{"formula": "rhombohedral InSe", "case": "interstitial C atom (C_i)", "xc": "HSE06", "distance from the C atom to its nearest neighbour, Se (charge +1) [Å]": 1.76, "distance from the C atom to its nearest neighbour, Se (charge -1) [Å]": 1.85}